At the HSE06 level, KYIn2Cl6 (R3, No. 146) shows a volume of 34.3 Å³/atom.
According to r2SCAN, BaCaZn2Ge2 (P-3m1) has an energy of formation of -0.61 eV/atom.
According to GW (G0W0@r2SCAN), Al3PAs2 (P3m1, No. 156) has a calculated band gap of 2.44 eV.
According to HSE06, Cd2Fe3Si (R-3m) (+2.4% biaxial strain in the (0001) plane, other dimensions held) (remark: without LO-TO splitting) has a top optical phonon of 379 cm-1.
At the r2SCAN+D4+SOC level, Ca3NSb (P63/mmc, No. 194) shows a mean electron mass of 0.45 m_e.
At the G0W0+BSE level, gallium tantalate (GaTaO4) (Cmmm, No. 65) (+2% uniaxial strain parallel to [100]) shows a binding energy of the lowest direct exciton of 0.444 eV and a refractive index at 589 nm with excitons of 2.250.
According to r2SCAN, Ba3Y4O9 (R-3, No. 148) (remark: without LO-TO splitting) has a top optical phonon of 683 cm-1.
According to MACE-MPA-0 (machine-learned potential), Y2Pt2Sn (Immm, No. 71) has a lowest optical phonon at the zone centre (negative if imaginary) of 42.22 cm⁻¹.